Calculated properties

According to r2SCAN+rVV10, the random-alloy phase of ZnTe$_{1-x}$S$_{x}$ (x = 0.756) in F$\bar{4}$3m has a mean nearest-neighbour Zn–Te distance of 2.58 angstrom and a mean nearest-neighbour Zn–S distance of 2.35 angstrom.
At the r2SCAN level, the random-alloy phase of Zn$_{x}$Mg$_{1-x}$GeAs$_{2}$ (x = 0.25) in I$\bar{4}$2d shows a mean nearest-neighbour Zn–As distance of 2.49 angstrom and a mean nearest-neighbour Mg–As distance of 2.60 angstrom.
According to r2SCAN, the random-alloy phase of Nb$_{x}$Mn$_{1-x}$Rh (x = 0.25) in Pm$\bar{3}$m has a mean nearest-neighbour Nb–Rh distance of 2.65 angstrom and a mean nearest-neighbour Mn–Rh distance of 2.68 angstrom.
According to r2SCAN+rVV10, the random-alloy phase of Pb$_{x}$Ba$_{1-x}$S (x = 0.491) in Fm$\bar{3}$m has a mean nearest-neighbour Pb–S distance of 3.05 angstrom and a mean nearest-neighbour Ba–S distance of 3.14 angstrom.
According to r2SCAN+U, a random alloy of CaV0.25Ti0.75O3 in Pnma has a mean nearest-neighbour V–O distance of 1.94 angstrom and a mean nearest-neighbour Ti–O distance of 1.96 angstrom.
At the r2SCAN+rVV10 level, the random-alloy phase of W(S$_{1-x}$Te$_{x}$)$_{2}$ (x = 0.1365) in R3m shows a mean nearest-neighbour W–S distance of 2.41 angstrom and a mean nearest-neighbour W–Te distance of 2.71 angstrom.
At the r2SCAN level, the random-alloy phase of Fe$_{x}$Co$_{1-x}$Sn$_{2}$ (x = 0.5) in I4/mcm shows an average NN distance d(Fe–Fe) of 2.50 angstrom, a mean nearest-neighbour Fe–Co distance of 2.71 angstrom, a mean nearest-neighbour Fe–Sn distance of 2.79 angstrom, an average NN distance d(Co–Co) of 2.80 angstrom and a mean nearest-neighbour Co–Sn distance of 2.75 angstrom.
At the r2SCAN level, a random alloy of Cu2Cd0.25Mg0.75SiSe4 in Pmn21 shows a mean nearest-neighbour Cd–Se distance of 2.66 angstrom and a mean nearest-neighbour Mg–Se distance of 2.59 angstrom.
At the r2SCAN level, the random-alloy phase of Mn$_{x}$In$_{1-x}$Pd$_{3}$ (x = 0.25) in I4/mmm shows a mean nearest-neighbour Mn–Pd distance of 2.79 angstrom and a mean nearest-neighbour In–Pd distance of 2.82 angstrom.
At the r2SCAN level, a random alloy of Ti2AlC0.25N0.75 in P63/mmc shows a mean nearest-neighbour Ti–C distance of 2.09 angstrom and a mean nearest-neighbour Ti–N distance of 2.08 angstrom.
At the r2SCAN level, a random alloy of Ti5Ge2.25Si0.75 in P63/mcm shows a mean nearest-neighbour Ti–Ge distance of 2.68 angstrom, a mean nearest-neighbour Ti–Si distance of 2.65 angstrom, an average NN distance d(Ge–Ge) of 3.08 angstrom, a mean nearest-neighbour Ge–Si distance of 3.07 angstrom and an average NN distance d(Si–Si) of 3.03 angstrom.
According to r2SCAN+rVV10, the random-alloy phase of Ti$_{x}$Zr$_{1-x}$S$_{2}$ (x = 0.487) in P$\bar{3}$m1 has a mean nearest-neighbour Ti–S distance of 2.44 angstrom and a mean nearest-neighbour Zr–S distance of 2.55 angstrom.
According to r2SCAN, the random-alloy phase of Sc$_{x}$Bi$_{1-x}$VO$_{4}$ (x = 0.75) in I4$_{1}$/amd has a mean nearest-neighbour Sc–O distance of 2.26 angstrom and a mean nearest-neighbour Bi–O distance of 2.41 angstrom.
At the r2SCAN level, a random alloy of Ti0.5Mg0.5B2 in P6/mmm shows a mean nearest-neighbour Ti–B distance of 2.41 angstrom and a mean nearest-neighbour Mg–B distance of 2.45 angstrom.
At the r2SCAN level, the random-alloy phase of (Ga$_{x}$Dy$_{1-x}$)$_{2}$O$_{3}$ (x = 0.9375) in C2/m shows a mean nearest-neighbour Ga–O distance of 1.94 angstrom and a mean nearest-neighbour Dy–O distance of 2.16 angstrom.
At the r2SCAN level, the random-alloy phase of La$_{x}$Nd$_{1-x}$AlO$_{3}$ (x = 0.238) in Pm$\bar{3}$m shows a mean nearest-neighbour La–O distance of 2.67 angstrom and a mean nearest-neighbour Nd–O distance of 2.66 angstrom.
At the r2SCAN level, a random alloy of Sc0.5Ca0.5S in Fm-3m shows a mean nearest-neighbour Sc–S distance of 2.67 angstrom and a mean nearest-neighbour Ca–S distance of 2.77 angstrom.
At the r2SCAN+rVV10 level, the random-alloy phase of CdSn$_{x}$Si$_{1-x}$P$_{2}$ (x = 0.1) in I$\bar{4}$2d shows a mean nearest-neighbour Sn–P distance of 2.48 angstrom and a mean nearest-neighbour Si–P distance of 2.25 angstrom.
According to r2SCAN, the random-alloy phase of Zn$_{x}$Mg$_{1-x}$GeP$_{2}$ (x = 0.875) in I$\bar{4}$2d has a mean nearest-neighbour Zn–P distance of 2.37 angstrom and a mean nearest-neighbour Mg–P distance of 2.48 angstrom.
According to r2SCAN, the random-alloy phase of (Ba$_{x}$Sr$_{1-x}$)$_{2}$Nb$_{5}$O$_{9}$ (x = 0.75) in P4/mmm has a mean nearest-neighbour Ba–O distance of 2.91 angstrom and a mean nearest-neighbour Sr–O distance of 2.88 angstrom.
At the r2SCAN+rVV10 level, the random-alloy phase of Pb$_{x}$Ag$_{1-x}$Se (x = 0.933) in Fm$\bar{3}$m shows a mean nearest-neighbour Pb–Se distance of 3.05 angstrom and a mean nearest-neighbour Ag–Se distance of 2.95 angstrom.
According to r2SCAN+rVV10, the random-alloy phase of PtSeS in P$\bar{3}$m1 has a mean nearest-neighbour Pt–Se distance of 2.50 angstrom and a mean nearest-neighbour Pt–S distance of 2.40 angstrom.
At the r2SCAN level, the random-alloy phase of Cu$_{1.083}$Ag$_{1.917}$PSe$_{4}$ in Pmn2$_{1}$ shows a mean nearest-neighbour Cu–Se distance of 2.43 angstrom and a mean nearest-neighbour Ag–Se distance of 2.67 angstrom.
At the r2SCAN level, the random-alloy phase of Ta$_{x}$Hf$_{1-x}$Al$_{3}$ (x = 0.25) in I4/mmm shows a mean nearest-neighbour Ta–Al distance of 2.85 angstrom and a mean nearest-neighbour Hf–Al distance of 2.88 angstrom.
At the r2SCAN level, a random alloy of Ca0.892Mg0.108O in Fm-3m shows a mean nearest-neighbour Ca–O distance of 2.38 angstrom and a mean nearest-neighbour Mg–O distance of 2.28 angstrom.
At the r2SCAN level, the random-alloy phase of Al$_{x}$Mn$_{1-x}$B$_{2}$ (x = 0.25) in P6/mmm shows a mean nearest-neighbour Al–B distance of 2.33 angstrom and a mean nearest-neighbour Mn–B distance of 2.33 angstrom.
At the r2SCAN level, the random-alloy phase of La$_{2}$MgRh$_{0.75}$Ti$_{0.25}$O$_{6}$ in P2$_{1}$/c shows a mean nearest-neighbour Rh–O distance of 2.00 angstrom and a mean nearest-neighbour Ti–O distance of 1.96 angstrom.
At the r2SCAN level, the random-alloy phase of Ag$_{1-x}$Rh$_{x}$ (x = 0.254) in Fm$\bar{3}$m shows an average NN distance d(Ag–Ag) of 2.86 angstrom, a mean nearest-neighbour Ag–Rh distance of 2.86 angstrom and an average NN distance d(Rh–Rh) of 2.70 angstrom.
According to r2SCAN+U, a random alloy of Co0.5Zn0.5PtF6 in R-3 has a mean nearest-neighbour Co–F distance of 2.02 angstrom and a mean nearest-neighbour Zn–F distance of 2.02 angstrom.
At the r2SCAN level, a random alloy of Gd1.167Y1.833GaO6 in Cmc21 shows a mean nearest-neighbour Gd–O distance of 2.38 angstrom and a mean nearest-neighbour Y–O distance of 2.36 angstrom.
At the r2SCAN level, the random-alloy phase of Ta$_{x}$Mn$_{1-x}$B$_{2}$ (x = 0.25) in P6/mmm shows a mean nearest-neighbour Ta–B distance of 2.39 angstrom and a mean nearest-neighbour Mn–B distance of 2.35 angstrom.
According to r2SCAN, the random-alloy phase of Ti(O$_{1-x}$Se$_{x}$)$_{2}$ (x = 0.031) in Pbca has a mean nearest-neighbour Ti–O distance of 1.98 angstrom and a mean nearest-neighbour Ti–Se distance of 2.39 angstrom.